Calculated properties

K₂NiCl₅ (I4mm), at the lattice parameters of Rb₂NiCl₅
functional: HSE
net magnetic moment: 0.12 μB per atom

GdNi4Ga2Al (R-3m)
functional: HSE
net magnetic moment: 0.89 μB per atom

Co (P4132), -3% biaxial strain in the (110) plane
functional: HSE
net magnetic moment: 1.89 μB per atom
lab value: unstrained Co (close-packed): saturation moment per atom = 1.7 μB

CoPt (Pnma)
functional: GGA-PBEsol
net magnetic moment: 1.15 μB per atom
lab value: CoPt (CuAu type, P4/mmm): saturation moment per atom = 1 μB (0 K, ordered state)

URu₄B (P6/mmm)
functional: LDA
net magnetic moment: 0.12 μB per atom

RhNi7 (Fm-3m), -1.6% biaxial strain in the (001) plane
functional: HSE
net magnetic moment: 0.90 μB per atom

RuFe8 (I4/mmm)
functional: GGA-PBEsol
remark: doubtful
net magnetic moment: 0.09 μB per atom

ZrCuAl (Imma)
functional: r2SCAN+rVV10
net magnetic moment: 0.34 μB per atom

CrCo₃ (I4/mmm), (001) biaxial strain, ε = +1%
functional: mBEEF
remark: doubtful
net magnetic moment: 0.53 μB per atom

Nd₂FeNiO₆ (P4/mmm)
functional: GGA-PBEsol
net magnetic moment: 0.98 μB per atom

VS₃ (P1̄), +1.5% [100]/[010] shear strain
functional: rVV10
net magnetic moment: 0.00 μB per atom

Mn₂Ni₃ (R3̄m), (101̄0) biaxial strain, ε = -3.6%
functional: SOGGA11
remark: doubtful
net magnetic moment: 0.17 μB per atom

FeCoSi (Pnma), +2.4% biaxial strain in the (010) plane, other dimensions held
functional: HISS
net magnetic moment: 1.31 μB per atom

Ca₂CrO₄ (I4/mmm)
functional: LAK
net magnetic moment: 0.29 μB per atom

Mn₂PdNiSb₂ (R3m), (0001) biaxial strain, ε = -1%
functional: GGA-PBEsol
net magnetic moment: 1.33 μB per atom

V₄Pd₄AgAu₃ (C2), (001) biaxial strain, ε = -0.5%
functional: r²SCAN
net magnetic moment: 0.55 μB per atom